As<sub>4</sub>Hg<sub>3</sub>O<sub>8</sub> (space group P2<sub>1</sub>/c) by r2SCAN+rVV10 → volume 19.3 Å³/atom
Hf<sub>3</sub>N<sub>3</sub>O<sub>3</sub>Y (space group R-3) by r²SCAN → volume 13.3 Å³/atom